DFT results

## lead diselenide (PbSe2) (Pa-3, No. 205), ε_biax = -1.2% in the (111) plane
HSE06 results
computed lowest direct bandgap: 1.170 eV
strain-induced change in total energy: 0.936 meV/atom
direction-averaged in-plane stress σip (positive for tension): -0.393 GPa

## dinitrogen oxide (N2O) (Pnma, No. 62), P = 4 GPa
PET-OMAD-S+D3(BJ) (machine-learned potential) results
atomic volume: 11.5 Å^3/atom

## HfSe (P-6m2), on the lattice of TiSe
LAK results
density of states N(E) averaged over approximately EF ± 0.2 eV: 0.070 states/eV per atom

## ordered WSe0.25S0.75Te (Cm, No. 8)
r2SCAN+D3(BJ) results
hole effective mass (harmonic mean over directions): 1.164 m₀
max. Γ phonon freq. (computed cell): 388.4 cm-1
E_mix (ref. WSeTe and WSTe, both Pm): 2.678 meV/atom

## PdPtAgGa (I4/mmm), -1% biaxial strain in the (001) plane
r2SCAN results
remark: without LO-TO splitting
highest phonon wavenumber at q = 0 (without LO–TO splitting): 227 cm-1

## aluminium monotelluride (AlTe) (R-3m, No. 166)
RPA@r2SCAN results
E_f: -0.56 eV/atom

## Te4As3PI4 (P3m1, No. 156), ε_[1-100] = +2.4%, uniaxial
rVV10 results
remark: without LO-TO splitting
highest phonon wavenumber at q = 0 (without LO–TO splitting): 237 cm-1

## Sn2ZrC3 (Imm2, No. 44)
HSE06 results
computed E_gap: 1.84 eV